When a C atom (in C3H6O; bonded to 3 H and C; C-C 1.51 Å) of reacted acetone (inserted into a surface Si-O bond) on am-SiO2 with a surface F concentration of 4.1 at./nm² (at a coverage of 0.69/nm²) is calculated with PBEsol ΔSCF on r²SCAN+rVV10 geometries (remark: not checked against measurements; one small patch, and a learned potential made the glass; the surface is metastable, as it has a lower form; other products may be lower), the core-level C 1s binding-energy shift (relative to C bonded to 3 H and C in gaseous acetone) is -0.70 eV.